[vdW-DF3-opt2] (010)-oriented Rh₄NiZn surface (C2/m), 15.7 Å film: N(E) within ~0.2 eV of E_F = 1.644 states/eV per atom
[HSE06] Sc4ZrN5 (Immm), (010) surface, 8.9 Å film: N(E) within ~0.2 eV of E_F = 0.128 states/eV per atom
[r2SCAN] (10-11)-oriented Mo₃N₂ surface (R-3c), 6.2 Å film: N(E) within ~0.2 eV of E_F = 0.604 states/eV per atom
[r2SCAN] (110)-oriented SrY₄In₅ surface (P4/mmm), 10.6 Å film: N(E) within ~0.2 eV of E_F = 0.626 states/eV per atom
[rVV10] (110)-oriented IrRhGe₄ surface (I4₁/amd), 6.2 Å film: N(E) within ~0.2 eV of E_F = 0.498 states/eV per atom
[rev-vdW-DF2] HfSnS2Te2 (P2/m), sheet, 2 layers: N(E) within ~0.2 eV of E_F = 0.168 states/eV per atom
[r²SCAN+SOC] (010)-oriented Y₄CuIn surface (P2₁/m), 10.4 Å film: N(E) within ~0.2 eV of E_F = 1.081 states/eV per atom
[rVV10] Pt₂Se₃Te (C2/m), nanosheet, 3 layers: N(E) within ~0.2 eV of E_F = 0.274 states/eV per atom